Simulation summary

Task: estimate the PBEsol result for Sc<sub>2</sub>YAl<sub>3</sub>N<sub>6</sub> (space group P3m1, trigonal).
Answer: bulk modulus K 218 GPa

Task: estimate the PBEsol result for Sr2CuZnN (space group P4/mmm).
Answer: bulk modulus K 58 GPa